Computed values

According to DFT-r2SCAN, a Zn atom (bonded to 5 O at 2.02 to 2.33 Å) in amorphous 2:3:1 indium-gallium-zinc oxide (no defects, quench #6) (remark: such values missed their lab check; a learned potential made the glass) has a ⁶⁷Zn quadrupole coupling C_Q (eQV_zz/h) of 15.3 MHz and an EFG asymmetry parameter η of 0.86.
At the DFT-r2SCAN level, a Zn atom (with a share of the trapped electrons; neighbours O at 1.94, 2.01 and 2.16 Å; nearest metal Ga at 2.53 Å; 1.73 Å from the defect) at an O vacancy with one H 2.5 Å away (charge -1; as H on metal; the missing O was bonded to 1 Ga and 2 Zn; the metals nearest to the vacant site are Ga at 1.6 Å, Zn at 1.7 Å, Zn at 2.2 Å, Ga at 2.9 Å and Ga at 3.3 Å) in amorphous GaZnO_x (Ga/Zn = 1/1) (remark: such values missed their lab check; a learned potential made the glass; metals trap two of the electrons; the sign means little, as η is near 1) shows a ⁶⁷Zn quadrupole coupling C_Q (eQV_zz/h) of 23.1 MHz and an EFG asymmetry parameter η of 0.89.
At the HSE06 on r2SCAN geometries level, a Zn atom (bonded to 5 O at 1.92 to 2.34 Å) in amorphous InZnO_x (In/Zn = 2/1) (no defects, quench #4) (remark: such values missed their lab check; a learned potential made the glass) shows a ⁶⁷Zn quadrupole coupling C_Q (eQV_zz/h) of -19.4 MHz.
At the HSE06 on r2SCAN geometries level, a Zn atom (bonded to 4 O; 2.97 Å from the defect) at interstitial H (charge +1; as a hydroxyl; nearest metals Zn at 2.5 Å, Zn at 2.6 Å, Zn at 2.6 Å, Zn at 2.7 Å and Zn at 2.9 Å) in amorphous InZnO_x (In/Zn = 1/2) (remark: such values missed their lab check; a learned potential made the glass) shows a ⁶⁷Zn quadrupole coupling C_Q (eQV_zz/h) of 16.8 MHz.